Simulation summary

trigonal Mg31TiIrV15O72 (P3) by r2SCAN => density ρ 4.04 g cm⁻³, ΔE vs. competing phases 73 meV/atom, atomization energy per atom 5.59 eV atom⁻¹
monoclinic PdHfO4 (P2/c) by r2SCAN => density ρ 8.43 g cm⁻³, ΔE vs. competing phases 92 meV/atom, atomization energy per atom 5.67 eV atom⁻¹